- rock-salt InAs (Fm-3m), at 2 GPa: HSE06 hybrid DFT density of states within about 0.2 eV of the Fermi level 0.445 states/eV per atom, mean Fermi velocity 9.761 10⁵ m/s
- Na2SeO4 (#63), uniaxial strain ∥ [010]: -1.5%: DFT (PBEsol) hole mass (harmonic mean over directions) 3.232 m_e, energy relative to the unstrained cell 0.746 meV/atom, uniaxial stress, positive in tension -1.002 GPa
- InCu6Y6Ge2 (#12): HSE06 hybrid DFT density of states within about 0.4 eV of the Fermi level 0.471 states/eV per atom
- SnNiPtMn (#216), at 4 GPa: r2SCAN meta-GGA magnetic moment 1.08 μB/atom
- AlInNb4C2 (#187): PET-OMat-S (machine-learned potential) bulk modulus 154 GPa
- IrCoTa (#25): DFT (PBEsol) volume 13.8 Å³/atom
- ScSiIO6 (#149): MS-B86bl formation energy -1.50 eV/atom
- CuAgRb2Te2 (#187): DFT (PBEsol) hole mass (harmonic mean over directions) 0.128 m_e, shear modulus (Hill average) 16.85 GPa, Young's modulus (Hill average) 42.43 GPa, elastic constant C11 76.29 GPa, elastic constant C12 34.35 GPa
- IrFeLaSi2 (#22), atomic ordering with I-4m2 symmetry: PBEsol+DMFT largest lasting moment of a d shell in the paramagnet 0.270 μB, largest instantaneous moment of a d shell 1.727 μB, mass enhancement of the quasiparticles 1.231
- TaCrF6 (#123), ordering with P4/mmm symmetry, 67% of pairs unlike: DFT (PBEsol) (remark: doubtful) magnetic moment 0.39 μB/atom
- MgMoTiC (#186), in the TiMoInC lattice: r2SCAN+SOC computed band gap 0.00 eV
- AlRhNbLi (#216): optB88-vdW lowest optical phonon at the zone centre (negative if imaginary) 204.1 cm⁻¹
- PdS6Br2 (#2), +1% strain along the [001] axis, no transverse cell relaxation: r2SCAN+rVV10 mean distance to the nearest neighbour 2.178 Å, shortest distance from S to its first shell of neighbours 2.041 Å, longest distance from S to its first shell of neighbours 2.300 Å
- WVTe4 (Cmm2): HSE06 hybrid DFT computed band gap 0.00 eV
- Fe4CoPd (#123): SevenNet-l3i5 (machine-learned potential) (remark: doubtful: it relaxed to a cell whose proportions differ from the given one's by over 8%) bulk modulus 245 GPa
- Ru6Ti5 (#71), under biaxial strain of +2% in the (100) plane, other dimensions fixed: r2SCAN meta-GGA density of states within about 0.4 eV of the Fermi level 0.688 states/eV per atom, energy relative to the unstrained cell 15.05 meV/atom, mean in-plane stress, positive in tension 8.368 GPa